r2SCAN+rVV10 gives a surface Cu atom (bonded to 9 Cu, and to C of the adsorbate; 0.1 Å above the adsorbate-free surface's top heavy atom; one of 3 alike) beside reacted ZnMe2 (split into CH3Zn (on Cu) and CH3 (on Cu)) on uncovered (111) face of copper (areal coverage of 1.14 per square nanometer) (remark: other products may be lower) a shortest bond length Cu-Cu of 2.51 Å, a longest bond length Cu-Cu of 2.55 Å and a bond length Cu-C (to the adsorbate) of 2.19 Å.